DFT results

Formula & Symmetry & System & Functional & Result \\
\hline
Rb2AsSnH & P21/m & - & evGW0@PBEsol & calculated smallest direct gap 1.361 eV \\
BaCa3O4 & Cmmm & at 6 GPa & r2SCAN-L & calculated smallest direct gap 2.890 eV \\
C₄H₅N₃O₂ & P1, No. 1 & +3% uniaxial deformation along [100] & rMS-RPBEl & calculated smallest direct gap 2.537 eV \\
CeCs₂I₆ & P3̄m1, No. 164 & - & hybrid DFT (HSE06) & calculated smallest direct gap 2.015 eV; elastic constant C11 15.93 GPa; elastic constant C12 5.78 GPa; elastic constant C13 0.48 GPa; elastic constant C33 4.79 GPa; elastic constant C44 0.03 GPa \\
X2-Sc₂SiO₅ & - & - & DD-r2SCANH & calculated smallest direct gap 7.580 eV \\
TiZr₂S₃Se₃ & R3, No. 146 & +1% uniaxial deformation along [112̄0], cell otherwise fixed & rev-vdW-DF2 & calculated smallest direct gap 0.616 eV \\
TlHBr₂ & I4/mcm, No. 140 & +4.5% [110]/[001] shear strain & DFT (r2SCAN) & calculated smallest direct gap 2.760 eV \\
Ca4HfZr3S12 & Pm & - & hybrid DFT (HSE06) & calculated smallest direct gap 1.520 eV \\